[HSE06] TiCu3In4 [P4/mmm]: ΔH_f = 0.0 eV atom⁻¹
[PBEsol] V2RhC [R-3m]: ΔH_f = -0.5 eV atom⁻¹
[PBEsol] TlGa3Te4S4 [P1]: ΔH_f = -0.1 eV atom⁻¹
[MS2] SbF3 [Cmcm]: ΔH_f = -2.1 eV atom⁻¹; vs lab value: SbF3 (orthorhombic, Ama2): formation enthalpy -915.5 kJ/mol (298 K)